DFT results

According to r²SCAN, Pd4CaGe2 (P42/mnm, tetragonal) has a reflectance (450 nm) of 55 %, a reflectance (550 nm) of 60 %, a reflectance (633 nm) of 66 % and a reflectance (650 nm) of 66 %.
According to r²SCAN, Au2Ir3La6 (C2/m, monoclinic) has a reflectance (450 nm) of 34 %, a reflectance (550 nm) of 38 %, a reflectance (633 nm) of 57 % and a reflectance (650 nm) of 58 %.